Within GGA-PBEsol, Ga₄Al₂Sb₂PN₃ (Pm, No. 6) (remark: doubtful: the cell and its end members may not have kept one structure) is found to have a formation energy referenced to the Pm phases of Ga₄Al₂P₃N₃ and Ga₄Al₂Sb₃N₃ of 123.1 meV per atom.